Simulation summary

DFT-r2SCAN gives O diffusing along the (11-23)[1-100] STGB of hcp Ru (remark: this method missed its lab check) an interstitial O migration energy along [1-100] of 0.68 eV and an interstitial O migration energy along [11-2-2] of 0.93 eV.

RPBE predicts that O diffusion along the coincidence interface of W(110) with N-terminated TiN(111) (matched at 14:13 surface cells, rotated by 0.8°, TiN strained by 0.8% and -2.2%) (remark: the same calculation in r2SCAN missed its lab check; an idealized interface) has an interstitial O migration energy along [-111] of 1.55 eV and an interstitial O migration energy along [1-12] of 1.55 eV.

DFT-PBEsol predicts that O solute diffusion in the bcc Mo lattice (remark: the same calculation in r2SCAN missed its lab check; the path in the bulk is nearly flat, and its top is unsure) has a migration barrier of interstitial O of 0.07 eV.

RPBE predicts that intergranular diffusion of O along the Σ9 (114)[1-10] symmetric tilt boundary in bcc W (remark: the same calculation in r2SCAN missed its lab check) has an interstitial O migration energy along [1-10] of 0.87 eV and an interstitial O migration energy along [22-1] of 2.88 eV.